Calculated properties

formula & case & theory & remark & reaction energy (from the separated reactants to the adsorbed products) [eV] & reaction energy (from the separated reactants to the separated products) [eV] \\
\hline
amorphous SiO$_{2}$ with 4.1 OH/nm² & reaction O-H* + Hf(NMe2)4 → O-Hf(NMe2)3* + HNMe2 (Hf(NMe2)4 = tetrakis(dimethylamido)hafnium) at a full inhibitor layer of (3-aminopropyl)triethoxysilane (bound by APTES + H* → SiC7H18NO2* + C2H6O; 1.4 per nm²), supercell area of 1.45 nm² & ωB97M-V//r²SCAN+rVV10 & not checked against measurements; one patch of a glass that a learned potential made; the slab has a lower form & -1.26 & -1.33 \\